crystal	space group	case	method	remark	result
LiSb3O4Cl2	Amm2	-	PBEsol+D3	-	hole mass (harmonic mean over directions) 0.914 m_e
YBr3	R-3	atomically thin sheet, 2-layer stack	rVV10	-	hole mass (harmonic mean over directions) 3.563 m_e
TaOsSb	F-43m	-	OFR2	-	hole mass (harmonic mean over directions) 0.559 m_e
HgKCsTe	P4222	-	r2SCAN meta-GGA	-	hole mass (harmonic mean over directions) 0.774 m_e
CaSr3S2Cl4	Pm	-	r2SCAN+D3(BJ)	doubtful	hole mass (harmonic mean over directions) 1.217 m_e
ordered K0.2Na0.8I	Immm	-	TASK	-	hole mass (harmonic mean over directions) 1.147 m_e
W2MoS4Te2	Cm	sheet, 2 layers	rev-vdW-DF2	-	hole mass (harmonic mean over directions) 2.118 m_e
Re2SSe2Te	P-1	-	rVV10	-	hole mass (harmonic mean over directions) 0.874 m_e; shear modulus (Hill average) 28.69 GPa; Young's modulus (Hill average) 72.48 GPa; Poisson's ratio (Hill average) 0.263